First-principles data

## wurtzite AlN containing 27.1 at.% scandium relative to total cations, (0001) film at +1% biaxial strain, one quasi-random Al35Sc13N48 cell
r2SCAN+rVV10 results
calculated density: 3.341 g/cm³
effective polar optical phonon frequency in the plane normal to c: 613 1/cm
effective frequency of polar phonons polarised along c: 496 1/cm

## gas-phase dissociation MoCp2Br⁺ → MoCpBr⁺ + Cp
ωB97M-V//ωB97X-D3(BJ) results
remark: not checked against measurements; a ground state's spin is unsure
energy change on dissociation at 0 K: 3.98 eV

## gaseous FeCpH, name: (cyclopentadienyl)hydridoiron
binary-encounter-Bethe (BEB) theory on Hartree-Fock orbitals with an ωB97M-V threshold results
remark: not checked against measurements; Hartree-Fock's electronic state may differ from DFT's
10 eV total electron ionisation (EI) cross-section: 0.422 Å²
12 eV total electron ionisation (EI) cross-section: 1.33 Å²
15 eV total electron ionisation (EI) cross-section: 2.73 Å²
20 eV total electron ionisation (EI) cross-section: 5.54 Å²
30 eV total electron ionisation (EI) cross-section: 9.76 Å²
50 eV total electron ionisation (EI) cross-section: 13.3 Å²

## surface reaction Al(CH3CH(CH2)CH3)2(ads) + RhCl(CO)2(ads) → Al(CH3CH(CH2)CH3)2Cl(ads) + Rh(CO)2(ads) on Al/Rh-terminated RhAl(110)
harmonic transition-state theory on r2SCAN+rVV10//rev-vdW-DF2 results
remark: the same calculation in rev-vdW-DF2 missed its lab check on barriers; an adsorbate has partly split
log10 of the reverse rate constant in s⁻¹ at 300 °C, per site at unit coverages: 2.1